Within TASK, the Ru2NbZr (110) surface [Fm-3m] (slab thickness = 6.7 Å) is found to have a theoretical band gap Eg of 0.00 eV.

Within r²SCAN, InAuPt2La3Mg2 [Amm2] is found to have a unit-cell edge length a of 4.228 angstrom, a lattice constant b of 13.32 angstrom, a cell parameter along the c axis of 7.709 angstrom, a density of 8.926 g cm⁻³, a mean distance to the closest neighbouring atom of 2.945 angstrom and a minimum nearest-neighbour distance of 2.774 angstrom.